Simulation summary

| formula | space group | case | method | result |
|---|---|---|---|---|
| Ca2SSe | R-3m | +1.5% uniaxial strain along [0001] | PET-MAD-S 1.6 (machine-learned potential) | strain energy Es 1.339 meV atom⁻¹; σ (uniaxial, tension positive) 1.181 GPa |
| Sc3N2 | P-3m1 | +1.5% biaxial strain in the (0001) plane, other dimensions held | PET-OMat-S (machine-learned potential) | strain energy Es 6.698 meV atom⁻¹; average in-plane stress (tensile positive) 4.878 GPa |
| antifluorite lithium telluride | Fm-3m, #225 | -1% biaxial strain in the (001) plane | PBEsol+D3(BJ) | strain energy Es 0.772 meV atom⁻¹; average in-plane stress (tensile positive) -0.576 GPa |
| β-PtO2 | Pnnm | -1.5% uniaxial strain along [001] | GGA-PBEsol | strain energy Es 2.848 meV atom⁻¹; σ (uniaxial, tension positive) -5.340 GPa |
| aluminum vanadate | F-43m, #216 | +2% biaxial strain in the (001) plane | r²SCAN-L | strain energy Es 3.183 meV atom⁻¹; average in-plane stress (tensile positive) 1.471 GPa |
| ordered Si0.5Ge0.125Sn0.375 | Cmm2, #35 | +4.5% biaxial strain in the (001) plane | HSE | strain energy Es 36.25 meV atom⁻¹; average in-plane stress (tensile positive) 4.799 GPa |
| LiNiScSi | F-43m, #216 | +2.4% biaxial strain in the (001) plane, other dimensions held | rev-vdW-DF2 | strain energy Es 11.40 meV atom⁻¹; average in-plane stress (tensile positive) 5.590 GPa |
| HfZrPtSe6 | P3m1 | -1% biaxial strain in the (0001) plane | r²SCAN+rVV10 | strain energy Es 2.436 meV atom⁻¹; average in-plane stress (tensile positive) -1.634 GPa |